Computed values

transition-state theory on r²SCAN+rVV10 (no better than guessing on published processes) predicts that the initial uptake of Si2H6 with no inhibitor on bare Si(100), with buckled dimers (p(2×2)) versus amorphous Si2N2O with 1.7 NH2, 3.4 OH and 3.4 NH per nm² (precursor pressure at the surface 10 Pa) (remark: this method missed its lab check on sticking probabilities; first steps on ideal surfaces, not a film's selectivity; one patch of a glass that a learned potential made; the slab has a lower form; this approach missed its lab check on selectivity) has a number of orders of magnitude by which the uptake rate on bare Si exceeds that on Si2N2O at 400 °C of 9.7.